Within r2SCAN meta-GGA, SnGa$_{2}$Mn$_{2}$ (10$\bar{1}$0) (P$\bar{3}$m1) (thickness t = 11.3 Å) is found to have an average nearest-neighbor distance ⟨d$_{NN}$⟩ of 2.537 Å, a slab thickness between the outermost nuclei of 10.44 Å and a separation of the closest pair of atoms of 2.501 Å.
Pb$_{2}$MgSe$_{3}$ (10$\bar{1}$0) (P$\bar{3}$m1) (thickness t = 10.8 Å) was studied in HSE06 hybrid DFT, where its average nearest-neighbor distance ⟨d$_{NN}$⟩ equals 2.744 Å, its slab thickness between the outermost nuclei equals 10.00 Å and its separation of the closest pair of atoms equals 2.440 Å.
Ag$_{4}$Si (110) (P$\bar{4}$2$_{1}$c) (thickness t = 7.7 Å) was studied in DFT (PBEsol), where its average nearest-neighbor distance ⟨d$_{NN}$⟩ equals 2.592 Å, its slab thickness between the outermost nuclei equals 6.002 Å and its separation of the closest pair of atoms equals 2.539 Å.
Within DFT (PBEsol), the (11-20) surface of Ir2Co5 (R-3m) (3.9 Å film) is found to have an average nearest-neighbor distance ⟨d$_{NN}$⟩ of 2.343 Å, a slab thickness between the outermost nuclei of 2.471 Å and a separation of the closest pair of atoms of 2.218 Å.
Within r2SCAN meta-GGA, the (100) surface of Mg2Au2Ag3 (C2/m) (13.2 Å film) is found to have an average nearest-neighbor distance ⟨d$_{NN}$⟩ of 2.780 Å, a slab thickness between the outermost nuclei of 12.25 Å and a separation of the closest pair of atoms of 2.715 Å.
Within r2SCAN meta-GGA, Sn$_{4}$CuPd$_{2}$ (10$\bar{1}$1) (R$\bar{3}$m) (thickness t = 11.0 Å) is found to have an average nearest-neighbor distance ⟨d$_{NN}$⟩ of 2.656 Å, a slab thickness between the outermost nuclei of 9.378 Å and a separation of the closest pair of atoms of 2.606 Å.
Within r2SCAN meta-GGA, MoV$_{2}$B$_{4}$ (100) (Immm) (thickness t = 4.5 Å) is found to have an average nearest-neighbor distance ⟨d$_{NN}$⟩ of 1.957 Å, a slab thickness between the outermost nuclei of 3.046 Å and a separation of the closest pair of atoms of 1.729 Å.
Within r2SCAN meta-GGA, TlHg (110) (Pm$\bar{3}$m) (thickness t = 8.0 Å) is found to have an average nearest-neighbor distance ⟨d$_{NN}$⟩ of 3.291 Å, a slab thickness between the outermost nuclei of 5.533 Å and a separation of the closest pair of atoms of 3.264 Å.
A (110)-oriented slab of NiRh$_{5}$ (approximately 8 Å thick, {100} in cubic notation, with palladium replacing the outermost nickel) was studied in DFT (PBEsol), where its average nearest-neighbor distance ⟨d$_{NN}$⟩ equals 2.590 Å, its vertical distance between the top and bottom atoms equals 5.870 Å and its distance from a substituted site to the nearest host atom in the film equals 2.623 Å.
the (100) DyFe4Si2 surface (P42/mnm) (thickness t = 10.4 Å) was studied in DFT (PBEsol), where its average nearest-neighbor distance ⟨d$_{NN}$⟩ equals 2.353 Å, its slab thickness between the outermost nuclei equals 10.17 Å and its separation of the closest pair of atoms equals 2.235 Å.
NdCsS$_{2}$ (11$\bar{2}$0) (R$\bar{3}$m) (thickness t = 6.3 Å) was studied in DFT (PBEsol), where its average nearest-neighbor distance ⟨d$_{NN}$⟩ equals 2.885 Å, its slab thickness between the outermost nuclei equals 4.752 Å and its separation of the closest pair of atoms equals 2.644 Å.
Within r2SCAN meta-GGA, BiYLaTe (11$\bar{2}$0) (R3m) (thickness t = 6.7 Å) is found to have an average nearest-neighbor distance ⟨d$_{NN}$⟩ of 3.089 Å, a slab thickness between the outermost nuclei of 4.943 Å and a separation of the closest pair of atoms of 2.961 Å.
HfAu (001) (P4/nmm) (thickness t = 18.8 Å) was studied in r2SCAN meta-GGA, where its average nearest-neighbor distance ⟨d$_{NN}$⟩ equals 2.817 Å, its slab thickness between the outermost nuclei equals 16.87 Å and its separation of the closest pair of atoms equals 2.747 Å.
Within r2SCAN meta-GGA, BiAg$_{5}$Mg$_{4}$ (110) (P4/mmm) (thickness t = 4.8 Å) is found to have an average nearest-neighbor distance ⟨d$_{NN}$⟩ of 2.798 Å, a slab thickness between the outermost nuclei of 3.325 Å and a separation of the closest pair of atoms of 2.755 Å.
AuPtTi (101) (P4/nmm) (thickness t = 9.3 Å) was studied in r2SCAN meta-GGA, where its average nearest-neighbor distance ⟨d$_{NN}$⟩ equals 2.638 Å, its slab thickness between the outermost nuclei equals 8.646 Å and its separation of the closest pair of atoms equals 2.551 Å.
Within r2SCAN+D3(BJ), an isolated sheet of SnHf$_{3}$Se$_{6}$Te$_{2}$ (Cm) (1L) is found to have an average nearest-neighbor distance ⟨d$_{NN}$⟩ of 2.702 Å, a vertical distance between the top and bottom atoms of 3.471 Å, a lattice constant a of 3.814 Å and a b-axis length of 13.41 Å.
MoScO$_{2}$ (11$\bar{2}$0) (R$\bar{3}$m) (thickness t = 7.6 Å) was studied in r2SCAN meta-GGA, where its average nearest-neighbor distance ⟨d$_{NN}$⟩ equals 2.016 Å, its slab thickness between the outermost nuclei equals 6.130 Å and its separation of the closest pair of atoms equals 1.961 Å.
Within r2SCAN meta-GGA, CrK$_{2}$FrO$_{4}$ (100) (I$\bar{4}$2m) (thickness t = 15.9 Å) is found to have an average nearest-neighbor distance ⟨d$_{NN}$⟩ of 2.095 Å, a slab thickness between the outermost nuclei of 14.45 Å and a separation of the closest pair of atoms of 1.669 Å.
Within DFT (PBEsol), a (100) film of BaTiNiAs2 (about 12 Å thick, with Hf for the outermost Ti) is found to have an average nearest-neighbor distance ⟨d$_{NN}$⟩ of 2.597 Å, a vertical distance between the top and bottom atoms of 10.21 Å and a distance from a substituted site to the nearest host atom in the film of 2.545 Å.
Ni$_{2}$YLaGe$_{4}$ (110) (Amm2) (thickness t = 7.4 Å) was studied in r2SCAN meta-GGA, where its average nearest-neighbor distance ⟨d$_{NN}$⟩ equals 2.488 Å, its slab thickness between the outermost nuclei equals 6.019 Å and its separation of the closest pair of atoms equals 2.242 Å.
PdHf$_{2}$Si$_{2}$ (100) (C2/m) (thickness t = 13.4 Å) was studied in r2SCAN meta-GGA, where its average nearest-neighbor distance ⟨d$_{NN}$⟩ equals 2.526 Å, its slab thickness between the outermost nuclei equals 12.70 Å and its separation of the closest pair of atoms equals 2.334 Å.
FeMnBaP$_{2}$ (100) (I$\bar{4}$m2) (thickness t = 5.7 Å) was studied in r2SCAN meta-GGA, where its average nearest-neighbor distance ⟨d$_{NN}$⟩ equals 2.455 Å, its slab thickness between the outermost nuclei equals 4.095 Å and its separation of the closest pair of atoms equals 2.198 Å.
The (100) surface of Cd2Zn3S5 (C2) (4.4 Å film) was studied in HSE06 hybrid DFT, where its average nearest-neighbor distance ⟨d$_{NN}$⟩ equals 2.303 Å, its slab thickness between the outermost nuclei equals 3.446 Å and its separation of the closest pair of atoms equals 2.176 Å.
A sheet of NbTeI3 (P2/c) (2 layers) was studied in r2SCAN+D3(BJ), where its average nearest-neighbor distance ⟨d$_{NN}$⟩ equals 2.797 Å, its vertical distance between the top and bottom atoms equals 13.60 Å and its average interlayer distance d equals 7.485 Å.